Simulation summary

compound & case & method & remark & σ$_{xx}$ of the identically strained bulk (x ∥ 7.54 Å in-plane lattice vector, tensile > 0) [GPa] & bulk in-plane stress normal to the 7.54 Å cell axis at the film's strain (negative if compressive) [GPa] & absolute value of the bulk shear stress τ$_{xy}$ at the film's strain (x along the 7.54 Å lattice vector, z along the film normal) [GPa] & surface excess stress parallel to the cell edge of length 7.54 Å (positive values indicate tension) [N/m] & surface stress τ transverse to the 7.54 Å unit-cell edge (τ > 0 tensile) [N/m] & absolute off-diagonal component of the surface stress tensor, with one axis along the 7.54 Å cell edge [N/m] \\
\hline
substrate-free ZrO$_{2}$ film 5 cation layers thick, cut parallel to the (211) plane of the antipolar Pbca crystal & indexing cell 10.1 × 5.3 × 5.1 Å, biaxial strain: +3%, adsorbates: none & r2SCAN+rVV10 & not checked against measurements & 9.95 & 10.37 & 0.91 & -0.58 & -3.09 & 2.36 \\